How well do first-principles methods describe rock-salt TiC?

Density: calculated: OFR2 4.94 g/cm³; DFT (LDA) 5.127 g/cm³; DFT-r2SCAN 4.91 g/cm³; revTPSS 4.94 g/cm³; DFT-PBE 4.888 g/cm³; r²SCAN+rVV10 4.93 g/cm³; DFT-PBEsol 5.026 g/cm³ | experiment: 4.95 g/cm³ (theoretical density); 4.9 g/cm³ (cubic); 4.93 g/cm³ (face-centred cubic, 298 K); 4.94 g/cm³ (cubic, single crystal, 298 K)
Debye temperature: calculated: r²SCAN+rVV10 959 K; DFT-PBE 921.8 K; PET-OMat-S (machine-learned potential) 873.6 K; SevenNet-l3i5 (machine-learned potential) 888 K; revPBE 906.9 K; DFT-r2SCAN 954.6 K; optB88-vdW 922.2 K; SevenNet-0 (machine-learned potential) 873.9 K; PET-OMAD-S (machine-learned potential) 862.4 K; MACE-MPA-0 (machine-learned potential) 980.2 K; PET-MAD-S 1.6 (machine-learned potential) 916.9 K; DFT (LDA) 960.1 K; DFT-PBEsol 943.3 K; AM05 943.5 K | experiment: 916 K (single crystal); 935 K (300 K); 860 K (calorimetric); 923 K
Superconducting temperature: calculated: anisotropic Eliashberg theory in PBEsol 0 K; anisotropic Eliashberg theory in r²SCAN 0 K; isotropic Eliashberg theory in PBEsol 0 K; isotropic Eliashberg theory in r²SCAN 0 K; DFT-r2SCAN 0 K | experiment: 1.15 K; 1.1 K (half of normal resistance lost)